HSEsol gives Ga at the In position in Hf₃Rh₂In₃ (space group #157) (1 in 18) a D(E) averaged from about 0.4 eV below to about 0.4 eV above E_F of 0.331 states/eV per atom. HSE06 predicts that LaOs₂Ga₂C (space group #123) has a D(E) averaged from about 0.4 eV below to about 0.4 eV above E_F of 0.387 states/eV per atom. PBEsol predicts that Cr at the Fe position in FeCo₅ (space group #155) (1 in 4) (remark: doubtful) has a D(E) averaged from about 0.4 eV below to about 0.4 eV above E_F of 1.157 states/eV per atom, a spin polarisation near the Fermi level of -24.54 %, a total magnetization of the cell of 33.41 μB and a largest local magnetic moment (spin contribution) of 2.371 μB. HSE06 predicts that neutral interstitial W in W₄C₃ (space group #166) (28-atom cell) has a D(E) averaged from about 0.4 eV below to about 0.4 eV above E_F of 0.351 states/eV per atom.